First-principles data

We ran DFT (r2SCAN) on C 1s in Ti2CN (P4/mmm) (reference: graphite, in space group 194) and found that its electron binding energy with the Fermi level taken as zero is 281.88 eV, its shift in binding energy is -2.52 eV, its core-level shift excluding final-state screening is -1.16 eV and its relaxation contribution to the binding energy shift is -1.36 eV.
We ran r2SCAN and HSE06 on CuGeO3 (P21/c) and found that its highest infrared-active longitudinal optical mode frequency is 816 cm⁻¹.
When Ti3SnC2 MAX phase (P63/mmc) is calculated with PBEsol + SOC, the temperature coefficient of resistivity at 300 K is 0.45 % per K, the resistivity ρ at T = 77 K is 1.2 μΩ-cm, the 300 K resistivity of a 8 nm line along the most conductive of the three axes is 29 μΩ-cm, the current-weighted electron mean free path at 300 K is 13 nm, the Drude lifetime τD at T = 300 K is 22 fs and the electronic contribution to the thermal conductivity at 300 K (Wiedemann–Franz law) is 51 W/(m K).
We ran DFT (r2SCAN) on Sr(OH)Cl (P63mc) (remark: signs depend on the cell's orientation) and found that its piezoelectric modulus d15 is -14.1 pC/N, its piezoelectric modulus d31 is 3.5 pC/N and its piezoelectric modulus d33 is -9.1 pC/N.
We ran r2SCAN+U and HSE06 on BaMnTeO6 (P312) and found that its C11 is 215 GPa, its C12 is 94.2 GPa, its C13 is 56.2 GPa, its C33 is 130 GPa, its C44 is 37.7 GPa and its C15 is -17.5 GPa.
When RuOCl2 (Immm) (at a temperature of 600 K) is calculated with r2SCAN+rVV10 (remark: These force constants put the top of the spectrum at 860 cm⁻¹, where frozen waves give 912, so the fit is doubtful), the median speed of heat-carrying phonons along the lowest-κ direction is 1.3 km s⁻¹ and the median τ of heat-carrying phonons along the direction of lowest κ is 20 ps.
When SnS (Cmc2_1) is calculated with r2SCAN and r2SCAN+rVV10 (remark: signs depend on the cell's orientation), the ionic Pockels tensor component r33^ion is -11.7 pm/V, the ionic Pockels tensor component r13^ion is -9.34 pm/V, the ionic Pockels tensor component r51^ion is -7.82 pm/V, the ionic Pockels tensor component r23^ion is 6.47 pm/V and the ionic Pockels tensor component r42^ion is 2.24 pm/V.
We ran r2SCAN+rVV10 on TlSbTe2 (R-3m) (remark: without LO-TO splitting) and found that its highest Γ-point phonon frequency is 136 cm⁻¹.